| Crystal | Space group | System | Functional | Result |
|---|---|---|---|---|
| cubic Na3SbSe4 | I-43m, no. 217 | ε_biax = -1.2% in the (001) plane | PBE+D3(BJ) | E_strain 1.045 meV atom⁻¹; mean in-plane stress (negative in compression) -0.517 GPa |
| monoclinic GeSi3 | Cm, no. 8 | uniaxial strain ∥ [100]: +0.5% | SevenNet-l3i5 (machine-learned potential) | E_strain 0.195 meV atom⁻¹; uniaxial stress (+ tensile, − compressive) 0.582 GPa |
| tetragonal Li2SrSnS4 | I-42m, no. 121 | uniaxial strain ∥ [100]: +2.4% | CHGNet 0.3.0 (machine-learned potential) | E_strain 1.278 meV atom⁻¹; uniaxial stress (+ tensile, − compressive) 0.746 GPa |
| monoclinic TiCo2PtSi4 | Pm, no. 6 | uniaxial strain ∥ [100]: -3% | PET-OMat-S (machine-learned potential) | E_strain 4.002 meV atom⁻¹; uniaxial stress (+ tensile, − compressive) -2.968 GPa |
| BaSrHf2O6 | P4/mmm | -1% biaxial strain in the (100) plane | DFT-PBEsol | E_strain 3.898 meV atom⁻¹; mean in-plane stress (negative in compression) -4.280 GPa |
| trigonal La3YO6 | P3m1, no. 156 | ε_biax = -0.5% in the (0001) plane | DFT-PBE | E_strain 0.660 meV atom⁻¹; mean in-plane stress (negative in compression) -1.220 GPa |
| rhombohedral Al2PAs | R3m, no. 160 | ε_biax = +1.5% in the (0001) plane | GFN1-xTB (tight binding) | E_strain 4.225 meV atom⁻¹; mean in-plane stress (negative in compression) 2.049 GPa |
| defect chalcopyrite ZnGa2S4 | - | ε_biax = +2% in the (001) plane | PET-OMAD-S+D3(BJ) (machine-learned potential) | E_strain 3.266 meV atom⁻¹; mean in-plane stress (negative in compression) 1.282 GPa |